Computed values

## a-InGaZnO₄ (cooling rate 270 K/ps), O atom (bonded to 1 In, 1 Ga and 2 Zn at 1.91 to 2.23 Å), quenched structure 4, no defects
r2SCAN with semicore states results
remark: such values missed their lab check; a learned potential made the glass
¹⁷O C_Q: -1.75 MHz